DFT (r2SCAN) gives Sr2MgTe3 (P-3m1) a CBM effective mass of 0.38 m₀.
DFT-PBEsol predicts that W<sub>2</sub>Ta (Cmcm) (remark: without LO-TO splitting) has a maximum zone-center phonon frequency (no LO-TO splitting) of 215 cm-1.
SevenNet-l3i5 (machine-learned potential) gives La<sub>2</sub>Y<sub>2</sub>O<sub>4</sub>TeSe (Amm2) a highest zone-center phonon frequency of the computed cell of 554.8 cm-1 and a ΔH<sub>mix</sub> relative to LaYO<sub>2</sub>Te (I4mm) and LaYO<sub>2</sub>Se (I4mm) of 4.507 meV/atom.
DFT (r2SCAN) gives Sr<sub>2</sub>SnPbSi (Pm) a DOS within ~0.2 eV of E<sub>F</sub> of 0.350 states/eV per atom.